Calculated properties

formula; system; functional; remark; result
Si(111) with one H on each top Si atom; etch step (*Si)GeBr3 + H(g) → *Si• + GeHBr3(g) (H• breaking the last Ge-Si back bond, from the Ge side), 1.15 nm^2 surface supercell; r²SCAN+rVV10; "this method missed its lab check on barriers; its electronic state is in doubt; semilocal DFT tends to lower or remove radicals' barriers; the saddle covers only a later part of the step"; "reaction barrier with respect to the path's starting point 0.19 eV; overall barrier including desorption (largest rise from any state to a later one) 0.35 eV"
methylated amorphous SiO2 with 2.8 × 10¹⁴ Si-CH3/cm² and 1.4 × 10¹⁴ OH/cm² (SiOCH model); reaction O-H* + Mo(MeCp)(CO)2(NO) → O-Mo(CO)2(NO)* + MeCpH (Mo(MeCp)(CO)2(NO) = dicarbonyl(methylcyclopentadienyl)(nitrosyl)molybdenum), simulation cell cross-section 1.45 nm²; ωB97M-V//r²SCAN+rVV10; "r2SCAN+rVV10 missed its lab check on barriers; one patch of a glass that a learned potential made; the slab may have a lower form"; "ETS − EIS, with the adsorbed state as initial state (IS) 1.68 eV; TS energy relative to separated reactants 0.75 eV"